Simulation summary

Task: estimate the r2SCAN-D4//ωB97X-D3(BJ) result for the gas-phase dissociative ionization e⁻ + SiEt2Cl → SiEt2 + Cl⁺ + 2 e⁻ (remark: not checked against measurements).
Answer: thermochemical threshold at 0 K 17.15 eV

Q: What does CCSD(T)//ωB97X-D3(BJ) give for Cl⁺ fragment ion production via e⁻ + B(GeH3)Cl2 → B(GeH3)Cl + Cl⁺ + 2e⁻ in the gas phase (remark: not checked against measurements)?
A: The thermochemical threshold at 0 K is 17.95 eV.